ZnBeSe2 in P3m1 by r2SCAN meta-GGA -> average net Bader charge per Zn atom 0.82 e, average net Bader charge per Be atom 1.64 e, average net Bader charge per Se atom -1.23 e
CaAgBiS3 in P21/m, #11 by r2SCAN meta-GGA -> average net Bader charge per Ag atom 0.26 e, average net Bader charge per Ca atom 1.55 e, average net Bader charge per Bi atom 1.37 e, average net Bader charge per S atom -1.06 e
NiFe3Sn2(PO4)6 in R3, #146 by r2SCAN+U -> average net Bader charge per Ni atom 1.46 e, average net Bader charge per Fe atom 1.87 e, average net Bader charge per Sn atom 2.68 e, average net Bader charge per P atom 3.89 e, average net Bader charge per O atom -1.49 e
CaMnMo2O8 in I-4m2 by r2SCAN+U -> average net Bader charge per Ca atom 1.65 e, average net Bader charge per Mn atom 1.65 e, average net Bader charge per Mo atom 2.74 e, average net Bader charge per O atom -1.10 e
monoclinic Cr3Se4 in C2/m, #12 by r2SCAN meta-GGA -> average net Bader charge per Cr atom 1.20 e, average net Bader charge per Se atom -0.90 e
HgGaCl4 in P-1 by r2SCAN+rVV10 -> average net Bader charge per Hg atom 0.57 e, average net Bader charge per Ga atom 1.64 e, average net Bader charge per Cl atom -0.55 e
CoPtTeO6 in P42nm, #102 by r2SCAN+U -> average net Bader charge per Co atom 1.50 e, average net Bader charge per Pt atom 1.72 e, average net Bader charge per Te atom 3.33 e, average net Bader charge per O atom -1.09 e
InMoO4 in C2/c, #15 by r2SCAN+U -> average net Bader charge per In atom 2.05 e, average net Bader charge per Mo atom 2.62 e, average net Bader charge per O atom -1.17 e
ZrCo3Si2 in C2/m, #12 by r2SCAN meta-GGA -> average net Bader charge per Zr atom 1.72 e, average net Bader charge per Co atom -0.58 e, average net Bader charge per Si atom 0.00 e
K5Na(S2O6)2Cl2 in P4/mnc, #128 by r2SCAN meta-GGA -> average net Bader charge per K atom 0.89 e, average net Bader charge per Na atom 0.89 e, average net Bader charge per S atom 3.29 e, average net Bader charge per Cl atom -0.83 e, average net Bader charge per O atom -1.41 e
Rb2KVS4 in Pmmn by r2SCAN+rVV10 -> average net Bader charge per Rb atom 0.82 e, average net Bader charge per K atom 0.86 e, average net Bader charge per V atom 1.62 e, average net Bader charge per S atom -1.03 e
Ti4RhCu in P4/mmm by r2SCAN meta-GGA -> average net Bader charge per Rh atom -1.62 e, average net Bader charge per Cu atom -1.18 e